Formula  Space group  Theory  Remark  Result
monoclinic Mg2LiTlSe4 (magnesium lithium thallium selenide)  #8  mTASK  -  hole eff. mass (directional harmonic avg.) 0.694 mₑ
rhombohedral MgPb3S3Se  #160  mBJ  -  hole eff. mass (directional harmonic avg.) 0.250 mₑ
monoclinic Al3As2GaPSb  #6  DFT-LDA  doubtful: the gap is so narrow that the bands may be inverted  hole eff. mass (directional harmonic avg.) 0.206 mₑ
trigonal Rb2LiIrI6 (rubidium lithium iridium iodide)  #164  DFT (PBEsol)  -  hole eff. mass (directional harmonic avg.) 1.850 mₑ; VRH shear modulus G 3.05 GPa; Young's modulus E in the Hill approximation 8.25 GPa; elastic stiffness constant C11 22.59 GPa; elastic stiffness constant C12 7.62 GPa; elastic stiffness constant C13 2.55 GPa